First-principles data

transition-state theory on rev-vdW-DF2//r2SCAN+rVV10 (no better than guessing on published processes) predicts that the initial uptake of tetrakis(ethylmethylamido)hafnium after the inhibitor bis(dimethylamino)dimethylsilane (100 Pa; a full layer wherever it stays) on clean W(110) vs. a-Si<sub>3</sub>N<sub>4</sub> bearing 4.3 NH<sub>2</sub>/nm² and 4.3 NH/nm² (precursor at 10 Pa) (remark: this method missed its lab check on sticking probabilities; first steps on ideal surfaces, not a film's selectivity; one patch of a glass that a learned potential made; the slab has a lower form; this approach missed its lab check on selectivity; uptake on W(110) may be too high) has a lg of the substrate-to-substrate uptake rate ratio, W(110) divided by Si<sub>3</sub>N<sub>4</sub>, T = 150 °C of -19.6, a lg of the substrate-to-substrate uptake rate ratio, W(110) divided by Si<sub>3</sub>N<sub>4</sub>, T = 250 °C of -16.3 and a lg of the substrate-to-substrate uptake rate ratio, W(110) divided by Si<sub>3</sub>N<sub>4</sub>, T = 350 °C of -14.0.